Within optB88-vdW, the point defect Al_Nb (q = 0) in Ti2NbAl9 (I4/mmm) (48-atom simulation cell) is found to have a D(E) averaged from about 0.4 eV below to about 0.4 eV above E_F of 0.337 states/eV per atom.
The point defect V_Sc (q = 0) (12-fold site) in Sc8Se (P-62m) (27-atom simulation cell) was studied in vdW-DF3-opt2, where its D(E) averaged from about 0.4 eV below to about 0.4 eV above E_F equals 1.280 states/eV per atom.
Within DFT-PBEsol, MgGdAg (P31m) (remark: not the ground state) is found to have a D(E) averaged from about 0.4 eV below to about 0.4 eV above E_F of 1.613 states/eV per atom, a near-E_F spin polarization of -44.28 % and a maximum local spin moment of 7.066 Bohr magnetons.
Within rVV10, the point defect V_Pb (q = 0) in PbSnS2 (P3m1) (36-atom simulation cell) is found to have a D(E) averaged from about 0.4 eV below to about 0.4 eV above E_F of 0.292 states/eV per atom.
Sr5Ge3 (I4/mcm) was studied in DFT-PBEsol (remark: doubtful: it relaxed to a cell whose proportions differ from the given one's by over 8%), where its D(E) averaged from about 0.4 eV below to about 0.4 eV above E_F equals 0.506 states/eV per atom.
Within DFT-PBEsol, the point defect Zn_Al in trititanium aluminide (I4/mmm) (1/9 substitution) is found to have a D(E) averaged from about 0.4 eV below to about 0.4 eV above E_F of 1.069 states/eV per atom.
Within DFT-PBEsol, a neutral W vacancy (site 3 of 3) in Ta3W2Mo (Cmmm) (36-atom cell) is found to have a D(E) averaged from about 0.4 eV below to about 0.4 eV above E_F of 0.763 states/eV per atom.
Within DFT-PBEsol, Nb6Mn5Ru (Immm) is found to have a D(E) averaged from about 0.4 eV below to about 0.4 eV above E_F of 0.660 states/eV per atom, a G_H of 91.77 GPa, an E_VRH of 244.5 GPa, a Poisson's ratio (Voigt–Reuss–Hill average) of 0.332, a polycrystalline longitudinal sound velocity of 6.329 km/s and a v_t (polycrystal) of 3.172 km/s.
Within LAK, Y3SeS2 (P-3m1) is found to have a D(E) averaged from about 0.4 eV below to about 0.4 eV above E_F of 0.467 states/eV per atom.
Within r2SCAN+rVV10, the point defect Br_Se in V2Se (P4/nmm) (1/8 substitution) is found to have a D(E) averaged from about 0.4 eV below to about 0.4 eV above E_F of 0.770 states/eV per atom.
Within r2SCAN+rVV10, Pb substituting for Ta (site 2 of 2) in 6R-TaSe2 (R3m) (1 in 8) is found to have a D(E) averaged from about 0.4 eV below to about 0.4 eV above E_F of 0.472 states/eV per atom.
The point defect V_Hf (q = 0) in Hf2AgZn2 (P4/mbm) (30-atom simulation cell) was studied in DFT-PBEsol, where its D(E) averaged from about 0.4 eV below to about 0.4 eV above E_F equals 0.702 states/eV per atom.